{"compound": "gaseous MoCl(CO)3", "system": "name: tricarbonylchloromolybdenum", "method": "binary-encounter-Bethe (BEB) theory on G0W0 levels//ωB97X-D3(BJ)", "remark": "not checked against measurements", "total cross section for ionization by electron impact at 10 eV [Å²]": 0.334, "total cross section for ionization by electron impact at 12 eV [Å²]": 1.07, "total cross section for ionization by electron impact at 15 eV [Å²]": 2.76, "total cross section for ionization by electron impact at 20 eV [Å²]": 6.25, "total cross section for ionization by electron impact at 30 eV [Å²]": 11.7, "total cross section for ionization by electron impact at 50 eV [Å²]": 16.3}